{"formula": "orthorhombic Sb2S3", "case": "Sn_{Sb} defect, 4c Wyckoff site, 5 S neighbors, mean distance 2.70 Å", "xc": "HSE06", "shortest Sn–S bond length, q = +1 [angstrom]": 2.39, "tin displacement from the lattice site in the +1 charge state [angstrom]": 0.55, "shortest Sn–S bond length, q = -1 [angstrom]": 2.61, "tin displacement from the lattice site in the -1 charge state [angstrom]": 0.22}